Simulation summary

formula & system & theory & remark & result \\
\hline
H_i near the SiO$_2$/Si(001) interface at a biaxial strain of ε = −1.5% & 1.4 Å into the amorphous SiO2 from interface 1, bonded to 1 Si at charge +1, bonded to 1 O at charge -1 & r²SCAN & one site in one model; one charge is only metastable; its rebonding leaves an atom further out short of a bond; the H stays a proton, with its electrons on the stack's own atoms; the same calculation in HSE06 missed its lab check & transition level above valence band of Si (+1/0) 1.24 eV; transition level above valence band of Si (+1/-1) 1.04 eV; transition level above valence band of Si (0/-1) 0.84 eV \\
interstitial H near the interface of Si2N2O on Si(001) & 1.3 Å into the Si from interface 2, bonded to 2 Si at charge +1, bonded to 1 Si at charge -1 & TASK & one site in one model; the same calculation in HSE06 missed its lab check & transition level above valence band of Si (+1/0) 0.72 eV; transition level above valence band of Si (0/-1) 0.72 eV \\
C interstitial near the Si$_4$O$_5$N$_2$–Si(001) interface & 0.7 Å into the Si from interface 2, bonded to 1 H + 3 Si at charge +2, bonded to 3 Si at charge -2 & HSE06 & one site in one model; the defect moves or rebonds away from this site; this method missed its lab check & transition level above valence band of Si (+2/+1) 0.16 eV; transition level below conduction band of Si (+2/+1) 0.97 eV; transition level above valence band of amorphous Si4O5N2 (+2/+1) 2.37 eV; transition level below conduction band of amorphous Si4O5N2 (+2/+1) 3.64 eV; transition level above valence band of Si (+1/0) 0.30 eV; transition level below conduction band of Si (+1/0) 0.83 eV \\
N_Si close to the Si$_3$N$_4$–Si(001) interface & 9.0 Å into the Si from interface 2 & r²SCAN & one site in one model; one charge is only metastable; the same calculation in HSE06 missed its lab check & transition level above valence band of Si (+1/0) -0.14 eV \\
O interstitial near the HfO$_2$–Si(001) interface & 0.6 Å into the Si from interface 2, the lower (001) face of Si against HfO2, bonded to 2 Si at charge +2, bonded to 2 Si at charge 0 & r²SCAN & one site in one model; the same calculation in HSE06 missed its lab check & transition level above valence band of Si (+2/0) 0.12 eV \\
H at an O vacancy near the interface of HfO$_2$/SiO$_2$ on Si(001) (structural model 2) & 1.0 Å into the amorphous SiO2 from interface 1, the upper (001) face of Si against SiO2 & TASK & one site in one model; the same calculation in HSE06 missed its lab check & transition level above valence band of Si (+1/0) 0.21 eV \\
O vacancy with added 2 H near the interface of Hf0.5Zr0.5O2/SiO2 on Si(001) & 0.1 Å into the amorphous SiO2 from interface 2, the first interface of SiO2 with Hf0.5Zr0.5O2 & r²SCAN & one site in one model; the same calculation in HSE06 missed its lab check & transition level above valence band of Si (+2/0) 0.03 eV \\
near-interface O vacancy in Al$_2$O$_3$/Si(001) & 6.7 Å into the amorphous Al2O3 from interface 2, the lower (001) face of Si against Al2O3, at a site bonded to 3 Al & r²SCAN & one site in one model; one charge is only metastable; the same calculation in HSE06 missed its lab check & transition level above valence band of Si (+1/0) 0.77 eV \\